Computed values

Compound	Symmetry	Functional	Result
ZrTi₂Au	Ama2	r²SCAN	cell volume per atom 18 Å³/atom
Cu₂ZnB₂O₆	P2₁/c	r²SCAN	net spin moment 0.0 Bohr magnetons per atom